First-principles data

Experiment gives STeU (Pnma) a saturation moment per atom of 0.23 μB (PbCl2 type). orthorhombic STeU (Pnma) was studied in r2SCAN, where its net moment equals 0.00 μB/atom.
tetragonal GeNiOPo (P4/nmm) was studied in r2SCAN+rVV10, where its net moment equals 0.06 μB/atom.
Within r2SCAN, tetragonal MnPPd4Pt (P4/mmm) is found to have a net moment of 0.66 μB/atom.
rhombohedral Ce7O12 (R-3) was studied in r2SCAN+U, where its net moment equals 0.21 μB/atom.
tetragonal NiTiZn5 (P4/mmm) was studied in r2SCAN, where its net moment equals 0.00 μB/atom.
La3Sn2 (P4/mbm) was studied in r2SCAN, where its net moment equals 0.18 μB/atom.
rhombohedral As2Co2O8Pb (R-3) was studied in r2SCAN+U, where its net moment equals 0.00 μB/atom.
Within r2SCAN, tetragonal Cu4Ti3Zn (P4/mmm) is found to have a net moment of 0.30 μB/atom.
Ca6As3O (Cmc21) was studied in r2SCAN+rVV10, where its net moment equals 0.07 μB/atom.
Within r2SCAN, CoNi8Sn2S2 (I-4m2) is found to have a net moment of 0.00 μB/atom.
rhombohedral Ag7F12Zn (R-3) was studied in r2SCAN, where its net moment equals 0.15 μB/atom.
TlPbNpCl6 (P-31c) was studied in r2SCAN+U, where its net moment equals 0.44 μB/atom.
monoclinic Ba3IrO6Zn (C2/c) was studied in r2SCAN, where its net moment equals 0.09 μB/atom.
monoclinic Ru6SbV5 (C2/m) was studied in r2SCAN, where its net moment equals 0.00 μB/atom.
rhombohedral AlFe8Ti3 (R3m) was studied in r2SCAN, where its net moment equals 1.18 μB/atom.
Within r2SCAN, tetragonal Mn2Pd9Ta (P4/mmm) is found to have a net moment of 0.00 μB/atom.
Within r2SCAN, monoclinic CCo2Ge2Y2 (C2/m) is found to have a net moment of 0.00 μB/atom.
Within r2SCAN, hexagonal Fe3Ta2V (P6_3/mmc) is found to have a net moment of 0.00 μB/atom.
Within r2SCAN, K2Cu3P4O12F4 (P21/c) is found to have a net moment of 0.04 μB/atom.
Within r2SCAN+rVV10, CeH2Cl (P-3m1) is found to have a net moment of 0.25 μB/atom.
ZnPuF6 (Fm-3m) was studied in r2SCAN, where its net moment equals 0.00 μB/atom.
Within r2SCAN, BiCu2O4 (Fddd) is found to have a net moment of 0.14 μB/atom.
LaNiRhSi2 (I-4m2) was studied in r2SCAN, where its net moment equals 0.18 μB/atom.
Within r2SCAN, monoclinic LiNa3S6U2 (C2/m) is found to have a net moment of 0.33 μB/atom.
Within r2SCAN+U, rhombohedral GaO6TiV2 (R3) is found to have a net moment of 0.00 μB/atom.
tetragonal O7RaRb2U2 (I4/mmm) was studied in r2SCAN+U, where its net moment equals 0.00 μB/atom.
monoclinic Ag5Br12Mn (C2/m) was studied in r2SCAN+rVV10, where its net moment equals 0.00 μB/atom.
TiVRh (Cmmm) was studied in r2SCAN, where its net moment equals 0.00 μB/atom.
Within r2SCAN+rVV10, monoclinic MnTe3Zn2 (Cc) is found to have a net moment of 0.00 μB/atom.
monoclinic C16H24Cl4CuN2 (C2) was studied in r2SCAN+rVV10, where its net moment equals 0.02 μB/atom.
orthorhombic calcium ferrate(IV) (CaFeO3) (Imma) was studied in r2SCAN+U, where its net moment equals 0.80 μB/atom.
Within r2SCAN, cubic CoGaHfIr (F-43m) is found to have a net moment of 0.00 μB/atom.